| crystal | space group | functional | states at the Fermi level [per eV per atom] |
|---|---|---|---|
| Pd1 Sr2 Zn3 | Pmm2 | r²SCAN | 0.56 |
| Cu1 Mg2 Zr1 | P4mm | r²SCAN | 0.50 |
| B1 Rh5 Si2 | Pbam | r²SCAN | 0.38 |
| Al3 In1 La1 | Imma | r²SCAN | 0.35 |
| In2 Mg6 Pt1 | P-62m | r²SCAN | 0.35 |
| Hf2 In1 Ta1 | P4/mmm | r²SCAN | 0.79 |
| Ta3CoN | P-1 | r²SCAN | 0.67 |
| Al2 Cu5 Si1 | I4/mmm | r²SCAN | 0.27 |